Computed values

Al4AsGaP4 (Cm), (010) face, 3.9-Å-thick slab / r2SCAN+D4 (remark: doubtful: it includes the strain energy of another functional's geometry) / surface energy σ 0.87 J m⁻²
ordered Ta0.8Nb0.2W (P4/mmm), (101) face, 9.4-Å-thick slab / PET-MAD-S 1.6 (machine-learned potential) / surface energy σ 3.46 J m⁻²
ordered AlP0.5As0.5 (I-42d), (110) face, 3.9-Å-thick slab / MACE-MPA-0 (machine-learned potential) / surface energy σ 0.68 J m⁻²
HfCuGe2 (P4/nmm), (100) surface, 9.4 Å film / vdW-DF-cx (remark: doubtful: it includes the strain energy of another functional's geometry) / surface energy σ 2.06 J m⁻²
Pb3SeTe2 (C2/c), (010) face, 20.2-Å-thick slab / HSE06 (remark: doubtful: it includes the strain energy of another functional's geometry) / surface energy σ 0.31 J m⁻²
Ca3SeC3 (P-6m2), (11-20) surface, 10.1 Å film / PBEsol / surface energy σ 0.91 J m⁻²
Al3RuSn2Y3 (P-62m), (10-10) face, 12.4-Å-thick slab / HSE06 (remark: doubtful: it includes the strain energy of another functional's geometry) / surface energy σ 1.17 J m⁻²
Al2InZn2 (I4/mmm), (100) face, 9.9-Å-thick slab / r2SCAN+SOC / surface energy σ 0.94 J m⁻²
AgAuCaY (F-43m), (110) face, 10.1-Å-thick slab / r2SCAN / surface energy σ 0.87 J m⁻²
IrRhAl2 (Fm-3m), (110) surface, 10.5 Å film / r2SCAN / surface energy σ 2.02 J m⁻²
ordered Zr0.5Ti0.5O2 (P-421m), (100) face, 9.4-Å-thick slab / LDA (remark: doubtful: it includes the strain energy of another functional's geometry) / surface energy σ 1.17 J m⁻²
CuCdGaS3 (Cm), (010) surface, 5.7 Å film / PBEsol / surface energy σ 0.49 J m⁻²
AuCa2Pt (Amm2), (010) face, 7.8-Å-thick slab / PBEsol / surface energy σ 0.94 J m⁻²
U2Ni3Al (P63/mmc), (10-10) surface, 13.4 Å film / LDA (remark: doubtful: it includes the strain energy of another functional's geometry) / surface energy σ 2.28 J m⁻²
CoGe2Ir (Fm-3m), (110) face, 4.2-Å-thick slab / HSE06 (remark: doubtful: it includes the strain energy of another functional's geometry) / surface energy σ 0.89 J m⁻²
Mo3Ta5 (P4/mmm), (110) face, 11.4-Å-thick slab / r2SCAN+SOC (remark: doubtful: it includes the strain energy of another functional's geometry) / surface energy σ 2.75 J m⁻²
LaCu2InGe (P4/nmm), (100) surface, 4.3 Å film / PET-OMAD-S (machine-learned potential) / surface energy σ 1.11 J m⁻²
Nb2RuTa2 (I4/mmm), (110) face, 4.5-Å-thick slab / vdW-DF3-opt1 (remark: doubtful: it includes the strain energy of another functional's geometry) / surface energy σ 2.69 J m⁻²
Mo3Ti2 (R-3m), (11-20) face, 8.8-Å-thick slab / PBEsol / surface energy σ 2.59 J m⁻²
zeta-Fe2N-type CV2, (001) face, 5.0-Å-thick slab / PBEsol / surface energy σ 3.58 J m⁻²
AuPt5 (P4/mmm), (110) face, 3.9-Å-thick slab / EAM (force field) / surface energy σ 1.39 J m⁻²
PtSeTe (P3m1), (11-20) face, 7.9-Å-thick slab / LDA (remark: doubtful: it includes the strain energy of another functional's geometry) / surface energy σ 1.20 J m⁻²
ordered Ta0.5Nb1.5C (Pmn21), (100) face, 7.7-Å-thick slab / HSE06 (remark: doubtful: it includes the strain energy of another functional's geometry) / surface energy σ 3.51 J m⁻²
BaIrIn2 (Cmcm), (110) surface, 12.3 Å film / LDA (remark: doubtful: it includes the strain energy of another functional's geometry) / surface energy σ 1.17 J m⁻²
S2SeY4 (R-3m), (10-11) face, 6.6-Å-thick slab / BEEF-vdW (remark: doubtful: it includes the strain energy of another functional's geometry) / surface energy σ 1.10 J m⁻²
BiCaCu (P63mc), (10-10) face, 4.0-Å-thick slab / HSE06 (remark: doubtful: it includes the strain energy of another functional's geometry) / surface energy σ 0.72 J m⁻²
AuCu2NiSn2 (C2/m), (100) face, 19.5-Å-thick slab / vdW-DF2 (remark: doubtful: it includes the strain energy of another functional's geometry) / surface energy σ 0.31 J m⁻²
HfTi2V2N5 (I4/mmm), (001) surface, 10.6 Å film / MACE-MPA-0 (machine-learned potential) / surface energy σ 1.00 J m⁻²
OSn (P212121), (010) face, 5.4-Å-thick slab / HSE06 / surface energy σ 0.27 J m⁻²
PdSn2SrZn (P4/nmm), (100) face, 6.8-Å-thick slab / PBEsol / surface energy σ 0.89 J m⁻²
InLaMg2Si (I4mm), (100) face, 4.4-Å-thick slab / mBEEF (remark: doubtful: it includes the strain energy of another functional's geometry) / surface energy σ 0.92 J m⁻²
Al4MnPd3 (P4/mmm), (110) face, 8.4-Å-thick slab / HSE12 (remark: doubtful: it includes the strain energy of another functional's geometry) / surface energy σ 1.16 J m⁻²